* HfSeTe in Cm, two-dimensional structure, 1 layer: rVV10 formation energy -0.90 eV per atom
* Li2CuTaTe4 in P-42m: DFT (PBEsol) formation energy -0.46 eV per atom
* BaSrMg4Ti4O14 in Cm: SevenNet-l3i5 (machine-learned potential) formation energy -2.88 eV per atom
* Ba3Cu2O5 in Immm: r2SCAN meta-GGA formation energy -2.02 eV per atom